compound & symmetry & system & functional & result & measured \\
\hline
chromium sulfur bromide & - & 2D sheet, uniaxially strained in-plane by -1.2%, normal to a shortest lattice vector & WC & maximum local spin moment 3.238 μB & - \\
hexagonal aluminum nitride & #194 & relaxed from the NiAs structure type & HSE06@PBE & theoretical E_g 6.11 eV & AlN (phase not stated): band gap 6.2 eV (extrapolated to 0 K, Varshni fit) \\